| Crystal | Space group | System | Functional | Remark | Result | expt. |
|---|---|---|---|---|---|---|
| Ni5La12Ca3N15 | P2 | double counting: fixed, bands: pbesol, kelvin: 600 | PBEsol+DMFT at 600 K with a fixed double counting, paramagnetic | - | DMFT-calculated electronic gap of the paramagnet 0.0 eV; m*/m_DFT from DMFT 2.75; Sommerfeld coefficient γ per formula unit from DMFT 164.2 mJ/(mol K²); largest PM-state long-lived site magnetic moment along one axis calculated with DMFT 0.65 Bohr magnetons; largest DMFT instantaneous on-site magnetic moment (z component) 1.12 Bohr magnetons | - |
| TaHfN3 | Pcca | - | DFT (r2SCAN) | - | volume 12.1 Å³/atom | - |
| SnCo4 | I4/m | - | DFT (r2SCAN) | - | formation energy 0.16 eV/atom | - |
| V2ZnSi3 | C2 | - | DFT (r2SCAN) | - | volume 12.8 Å³/atom | - |
| α-V4As3 | - | - | DFT (r2SCAN) | - | incompressibility 100 GPa | - |
| FeMo3S8 | Pm | - | DFT (r2SCAN) | - | shear elastic modulus 25 GPa; tensile modulus 62 GPa | - |
| Ni2GeS4 | Fd-3m | - | r2SCAN+rVV10 | - | ρ_calc 4.47 g/cm^3; cohesive energy 4.20 eV/atom; D(EF) 0.01 per eV per atom | - |
| In5Pd2Mg3 | R-3m | NSP calculation | DFT (r2SCAN) | - | ρ_calc 5.88 g/cm^3; cohesive energy 2.75 eV/atom; D(EF) 0.469 per eV per atom | - |
| NiY2F8 | C2/m | - | r2SCAN+U | - | incompressibility 97 GPa | - |
| KTaO2 | P63/mmc | - | r2SCAN+rVV10 | - | net magnetization 0.00 μB per atom | - |
| NiMnTi2O6 | R3 | - | r2SCAN+U | - | net magnetization 0.30 μB per atom | - |
| (011) HfLi2TeO6 surface | Pnn2 | - | r2SCAN+rVV10 | - | surface energy σ 1.15 J/m² | - |
| Ru2Nd4O9 | P-4 | - | hybrid DFT (HSE06) | 4f levels left out | computed band gap Eg 1.39 eV | - |
| TiMnN2 | P2/c | - | SCAN | - | ρ_calc 5.44 g/cm^3; D(EF) 0.05 per eV per atom | - |
| Bi3LaO6 | Cm | NSP calculation | r2SCAN+rVV10 | - | volume 17.7 Å³/atom | - |
| Cu15O20As2 | C2/m | - | DFT (r2SCAN) | the magnetic order is undecided | maximum local moment m_max 0.65 Bohr magnetons; magnetisation μ0M 0.03 T; energy by which FM order is favored over the best competing order -39 meV per magnetic atom | - |
| Ag2ZnIn | Pmmn | - | r2SCAN+rVV10 | - | ρ_calc 9.42 g/cm^3; ΔE vs. competing phases 31 meV/atom; cohesive energy 2.69 eV/atom; D(EF) 0.24 per eV per atom | - |
| Ba2OTe | Cmcm | - | DFT (r2SCAN) | - | formation energy -2.40 eV/atom | - |
| NbSbSe4 | P3 | - | r2SCAN+rVV10 | the magnetic order is undecided | net magnetization 0.14 μB per atom | - |
| Y2Sr3Si3 | Pc | - | DFT (r2SCAN) | - | volume 30.5 Å³/atom | - |
| Mn2Ga | I4/mmm | - | DFT (r2SCAN) | - | volume 14.5 Å³/atom | - |
| Cr2WV | Pmma | - | DFT (r2SCAN) | - | formation energy -0.02 eV/atom | - |
| Fe6WTa | R-3m | - | DFT (r2SCAN) | - | volume 13.0 Å³/atom | - |
| VN | P-62m | - | DFT (r2SCAN) | - | shear elastic modulus 177.9 GPa; tensile modulus 447 GPa | VN (NaCl type, Fm-3m): shear modulus 142 GPa, Young's modulus 357 GPa |
| MnLaBaF7 | P-1 | - | r2SCAN+U | the magnetic order is undecided | maximum local moment m_max 4.24 Bohr magnetons; magnetisation μ0M 0.00 T; energy by which FM order is favored over the best competing order 0.0 meV per magnetic atom | - |
| LiMgGeOsO6 | Pnn2 | - | DFT (r2SCAN) | - | ρ_calc 6.42 g/cm^3; cohesive energy 5.12 eV/atom | - |
| Cu2Ba3O5 | P-1 | - | DFT (r2SCAN) | - | ρ_calc 6.11 g/cm^3; ΔE vs. competing phases 86 meV/atom; cohesive energy 4.78 eV/atom | - |
| Pt3CTe | P2/m | - | r2SCAN+rVV10 | - | ρ_calc 13.44 g/cm^3; ΔE vs. competing phases 77 meV/atom; cohesive energy 5.79 eV/atom; D(EF) 0.75 per eV per atom | - |
| InMg2O4 | Cm | - | DFT (r2SCAN) | the magnetic order is undecided | maximum local moment m_max 0.11 Bohr magnetons; magnetisation μ0M 0.02 T; abs((N_↑ − N_↓)/(N_↑ + N_↓)) at EF 90 % | - |
| Fe3Mn2F13 | Cmmm | - | r2SCAN+U | - | volume 13.4 Å³/atom | - |
| ScTa2Os5B2 | P4/mbm | - | DFT (r2SCAN) | - | ρ_calc 16.93 g/cm^3; ΔE vs. competing phases 86 meV/atom; cohesive energy 7.72 eV/atom; D(EF) 0.39 per eV per atom | - |
| RuRh2O6 | P4_2/mnm | - | DFT (r2SCAN) | the magnetic order is undecided | net magnetization 0.00 μB per atom | - |